Simulation summary

| Crystal | Symmetry | Method | Computed widest gap near the Fermi level [eV] | Computed gap between filled and empty levels [eV] |
|---|---|---|---|---|
| ordered Ga0.5Al0.5Sb | P-4m2, No. 115 | r2SCAN+D3(BJ) | 0.677 | 0.677 |